First-principles data

a Si dangling bond (backed by three O) near the interface of SiO2 on Si(001), 3.1 Å into the amorphous SiO2 from interface 1, total charge 0, reaction: Si-H + H2O → Si-OH + H2 | r²SCAN (remark: one path at one site in one model; not checked against measurements) | energy of the initial state relative to the neutral passivated site alone and H2O in the gas -0.44 eV | energy of the transition state relative to the neutral passivated site alone and H2O in the gas 1.25 eV | energy of the final state relative to the neutral passivated site alone and H2O in the gas -1.17 eV